First-principles data

## SnGe3Se4, 2D slab, biaxial strain ε∥ = -1.6%
rSCAN results
remark: doubtful: it relaxed to a cell whose proportions differ from the given one's by over 8%
electron affinity: 3.41 eV